{"compound": "Mg₃MnN₂O", "space_group": "P4/mmm", "method": "rVV10", "net magnetic moment μ [μB/atom]": 0.39}